Simulation summary

HSE06 run on Ba₂Pt₆SnGe (barium platinum tin germanide) (space group C2/m), neutral Pt interstitial (Ptᵢ), 30-atom cell, μi = μi(pure element) (remark: doubtful: it includes the strain energy of another functional's geometry) finished: defect formation energy = 0.52 eV
PBEsol run on intermetallic Ta₁₃Cr₃ (space group Amm2), neutral vacancy on the Ta sublattice (VTa) (site 3 of 7), 32-atom cell, Ta-rich growth conditions finished: defect formation energy = 3.28 eV
r2SCAN run on intermetallic MgYAl (space group P31m), Ge-on-Al substitution (GeAl) (next to 3 Mg and 6 Y), substitution level 1/9 finished: density of states within about 0.4 eV of the Fermi energy = 0.389 states/eV per atom
LDA run on intermetallic Y₂Ni₃ZnGa₄ (space group P4̄m2), neutral Zn antisite on the Ni site (ZnNi) (4-fold site), 30-atom supercell finished: density of states within about 0.4 eV of the Fermi energy = 0.579 states/eV per atom
HSE06 run on ScNi, (110) film, about 9 Å thick, with Pt for the outermost Ni finished: theoretical band gap = 0.00 eV
Hartree-Fock run on 1T-TiS2 (space group P-3m1), Fe substituting for Ti, 1 in 9 (remark: doubtful: the run may have ended in a false, metastable or unconverged electronic or spin state) finished: net spin magnetisation per cell = 4 μB, maximum atom-resolved spin moment = 4.526 μB
r2SCAN+D3(BJ) run on intermetallic YPd₈Cu₄ (space group C2/m), neutral vacancy on the Pd sublattice (VPd) (14-fold site), 26-atom supercell finished: density of states within about 0.4 eV of the Fermi energy = 0.726 states/eV per atom
OFR2 run on intermetallic V₁₀Mn (space group C2/m), (100) surface plane, 6.9 Å slab (remark: doubtful: it includes the strain energy of another functional's geometry) finished: surface energy σ = 2.99 J m-2